formula & symmetry & system & method & result \\
\hline
W5RuIr4 & P4/mmm & - & DFT-PBEsol & density of electronic states g(E) within roughly 0.2 eV on either side of the Fermi level 0.583 states/eV per atom; G_VRH 198.4 GPa; VRH Young's modulus 502.2 GPa; C11 721.4 GPa; C12 105.0 GPa; C13 242.0 GPa \\
tetragonal zirconium aluminum silicide (ZrAl2Si) & I4/mmm & (100) slab, film thickness 9.6 Å & MS-PBEl & density of electronic states g(E) within roughly 0.2 eV on either side of the Fermi level 0.372 states/eV per atom \\
intermetallic Co2PtNi2 & - & (10-11) thin film, thickness ≈ 9 Å, indices referred to the ordered cell, Mn substituted for the outermost Co & DFT-PBEsol & density of electronic states g(E) within roughly 0.2 eV on either side of the Fermi level 1.242 states/eV per atom; spin polarisation in the vicinity of the Fermi level -64.73 %; max. atomic spin moment ms 3.718 μ_B \\
ZrPd6Au2 & C2/m & (100) surface, 8.4 Å film & DFT-PBEsol & density of electronic states g(E) within roughly 0.2 eV on either side of the Fermi level 0.656 states/eV per atom \\